formula, space group, case, functional, remark, result
Ge2SSe, R-3m, -, DFT (PBE), -, cell volume per atom 21.3 Å³ per atom
WMoO6, Fm-3m, "+1% uniaxial strain along [111], other dimensions held", AM05, doubtful: the gap is so narrow that the bands may be crossed or inverted, theoretical Eg^dir 0.047 eV